First-principles data

monoclinic CuMnSeTe (Cm) by DFT-HSE06 -> DOS near EF (about ±0.4 eV) 0.365 states/eV per atom, maximum local spin moment 4.333 Bohr magnetons
orthorhombic NTi4 (Cmmm), neutral native N interstitial, supercell of 30 atoms by DFT (LDA) -> DOS near EF (about ±0.4 eV) 0.876 states/eV per atom
monoclinic HfS2Se2Te2Zr2 (Cm) by TM -> DOS near EF (about ±0.4 eV) 0.205 states/eV per atom
thiospinel FeRh2S4 by DFT-r2SCAN -> DOS near EF (about ±0.4 eV) 0.605 states/eV per atom
tetragonal Al4InRh5 (P4/mmm), Tl-for-Al substitution (site 1 of 2), sublattice concentration 1/16 by rev-vdW-DF2 -> DOS near EF (about ±0.4 eV) 0.282 states/eV per atom
rhombohedral AgInSe2 (R-3m), Hg-for-In substitution, sublattice concentration 1/7 by DFT-PBEsol -> DOS near EF (about ±0.4 eV) 0.385 states/eV per atom
MgHfFe4 (F-43m), neutral Fe-on-Hf antisite, 24-atom cell by TM -> DOS near EF (about ±0.4 eV) 0.855 states/eV per atom, spin polarisation in the vicinity of the Fermi level -1.47 %, total magnetic moment per cell 27.97 Bohr magnetons, maximum local spin moment 2.675 Bohr magnetons
rhombohedral NiPt2Si4 (R-3m), neutral vacant Si site (9-fold site), supercell of 28 atoms by r²SCAN+SOC -> DOS near EF (about ±0.4 eV) 0.338 states/eV per atom
rhombohedral As3La8PSe4 (R-3m), Sr-for-La substitution (next to 2 As, 1 P and 3 Se), sublattice concentration 1/16 by DFT-HSE06 -> DOS near EF (about ±0.4 eV) 0.308 states/eV per atom
Y2Sc12Se15S (P-4m2) by HISS -> DOS near EF (about ±0.4 eV) 0.323 states/eV per atom
Ta3Nb2C2N3 (P3m1), Hf substituting for Ta (site 1 of 3), 1 in 12 by DFT-HSE06 -> DOS near EF (about ±0.4 eV) 0.358 states/eV per atom
L12 InPt3, Cd-for-Pt substitution, sublattice concentration 1/24 by r²SCAN+rVV10+SOC -> DOS near EF (about ±0.4 eV) 0.572 states/eV per atom
monoclinic Hf2N6TiZr3 (C2/m), Sc-for-Hf substitution, sublattice concentration 1/6 by r²SCAN+rVV10 -> DOS near EF (about ±0.4 eV) 0.355 states/eV per atom
D022 NbPd3 (I4/mmm), Cd substituting for Nb, 20% Cd by DFT (LDA) -> DOS near EF (about ±0.4 eV) 0.567 states/eV per atom
monoclinic Al2Pd5 (C2/c), Pt-for-Pd substitution (12-fold site), sublattice concentration 1/20 by DFT-PBEsol -> DOS near EF (about ±0.4 eV) 0.371 states/eV per atom
hexagonal B2CeCo3 (P6/mmm), neutral vacant Co site, supercell of 36 atoms by DFT-PBEsol -> DOS near EF (about ±0.4 eV) 0.863 states/eV per atom
CoNiAs (F-43m), Mn substituting for Co, 1 in 8 by DFT-HSE06 -> DOS near EF (about ±0.4 eV) 0.261 states/eV per atom
tetragonal Co2CuSi2 (P4/mbm), Rh-for-Co substitution, sublattice concentration 1/12 by DFT-r2SCAN -> DOS near EF (about ±0.4 eV) 0.312 states/eV per atom
orthorhombic Ge6Mo2Ti (C222), As-for-Ge substitution (next to 5 Ge, 2 Mo and 3 Ti), sublattice concentration 1/24 by DFT-PBEsol -> DOS near EF (about ±0.4 eV) 0.412 states/eV per atom
Sn2Ge5Si (Pm), neutral Ge vacancy (site 5 of 5), 32-atom cell by DFT-r2SCAN -> DOS near EF (about ±0.4 eV) 0.190 states/eV per atom
C2F3Sc4, P-for-C substitution in a sheet, sublattice concentration 1/8 by DFT-HSE06 -> DOS near EF (about ±0.4 eV) 0.254 states/eV per atom
tetragonal CuFePt6 (P4/mmm), Zn-for-Cu substitution, sublattice concentration 1/4 by SOGGA -> DOS near EF (about ±0.4 eV) 0.862 states/eV per atom, spin polarisation in the vicinity of the Fermi level -8.94 %, total magnetic moment per cell 16.32 Bohr magnetons, maximum local spin moment 3.190 Bohr magnetons
1T-NbSe2 (P-3m1), V substituting for Nb, 1 in 9 by BEEF-vdW -> DOS near EF (about ±0.4 eV) 0.510 states/eV per atom, spin polarisation in the vicinity of the Fermi level -0.83 %, maximum local spin moment 1.550 Bohr magnetons
orthorhombic HfN3Zr5 (Cmmm), neutral vacant Zr site (site 3 of 4), supercell of 36 atoms by vdW-DF2 -> DOS near EF (about ±0.4 eV) 0.591 states/eV per atom